Calculated properties

With r²SCAN+rVV10, we obtain for the band of the Hf-O stretch of O bonded to Ga and Hf (mixed with the Ga-O stretch of O bonded to Ga and Hf; one mode per cell) at the reacting site after the step Ga-O-H* + HfCl4 → Ga-O-HfCl3* + HCl (earlier: GaMe3 binds at O-H and loses Me as CH4, then H2O replaces the grafted group's Me with OH, releasing CH4 (twice)) on α-cristobalite SiO2(101) surface with 4.9 single silanol groups per nm² (lateral cell size 1.6 nm²) (remark: not checked against measurements; the product may have lower forms) an integrated IR absorption intensity per cell, polarised along the surface normal of 76 km/mol.